Simulation summary

According to MACE-MPA-0 (machine-learned potential), PuSi3 [Pm-3m] (remark: not the ground state) has a longitudinal sound velocity v_l (polycrystalline) of 4.805 km/s, a polycrystalline transverse sound velocity of 3.094 km/s and a Debye temperature derived from elastic moduli of 398.4 K.

At the PBEsol level, RuCo4Ni3 [Pmm2] shows a longitudinal sound velocity v_l (polycrystalline) of 6.480 km/s, a polycrystalline transverse sound velocity of 3.598 km/s and a Debye temperature derived from elastic moduli of 540.6 K.

According to PET-MAD-S 1.6 (machine-learned potential), LiYCu4 [F-43m] has a longitudinal sound velocity v_l (polycrystalline) of 4.528 km/s, a polycrystalline transverse sound velocity of 2.246 km/s and a Debye temperature derived from elastic moduli of 306.1 K.

According to MACE-MPA-0 (machine-learned potential), Sc3GaO [Pm-3m] has a longitudinal sound velocity v_l (polycrystalline) of 6.606 km/s, a polycrystalline transverse sound velocity of 3.830 km/s and a Debye temperature derived from elastic moduli of 494.6 K.

According to SevenNet-l3i5 (machine-learned potential), L12 ZrPt3 has a longitudinal sound velocity v_l (polycrystalline) of 4.286 km/s, a polycrystalline transverse sound velocity of 1.982 km/s and a Debye temperature derived from elastic moduli of 260.1 K.

According to PET-OMat-S (machine-learned potential), LiIrNiGa [F-43m] (in the MgIrNiGa lattice) has a longitudinal sound velocity v_l (polycrystalline) of 3.997 km/s, a polycrystalline transverse sound velocity of 2.220 km/s and a Debye temperature derived from elastic moduli of 306.7 K.

According to PET-OMAD-S (machine-learned potential), purple plague (AuAl2) has a longitudinal sound velocity v_l (polycrystalline) of 4.414 km/s, a polycrystalline transverse sound velocity of 2.171 km/s and a Debye temperature derived from elastic moduli of 276.7 K. Experimentally, it has a Debye temperature of 297 K (CaF2 type, calorimetric, from 1.4-4.2 K heat capacity, low-temperature calorimetry).

According to r2SCAN, FeCo2Ni [P4/mmm] (on the lattice of WCo2Ni) has a longitudinal sound velocity v_l (polycrystalline) of 5.374 km/s, a polycrystalline transverse sound velocity of 2.637 km/s and a Debye temperature derived from elastic moduli of 391.8 K.

At the PET-MAD-S 1.6 (machine-learned potential) level, RaCaScPO6 [F-43m] shows a longitudinal sound velocity v_l (polycrystalline) of 6.548 km/s, a polycrystalline transverse sound velocity of 3.285 km/s and a Debye temperature derived from elastic moduli of 483.6 K.

According to PBEsol, VSn2TaO8 [Immm] has a longitudinal sound velocity v_l (polycrystalline) of 6.749 km/s, a polycrystalline transverse sound velocity of 3.562 km/s and a Debye temperature derived from elastic moduli of 524.0 K.

According to PET-OMAD-S (machine-learned potential), CaCu [Pm-3m] (on the lattice of CaZn) has a longitudinal sound velocity v_l (polycrystalline) of 3.714 km/s, a polycrystalline transverse sound velocity of 2.144 km/s and a Debye temperature derived from elastic moduli of 247.2 K.

At the SevenNet-0 (machine-learned potential) level, Zn2AgS4 [Fd-3m] shows a longitudinal sound velocity v_l (polycrystalline) of 4.019 km/s, a polycrystalline transverse sound velocity of 1.096 km/s and a Debye temperature derived from elastic moduli of 137.3 K.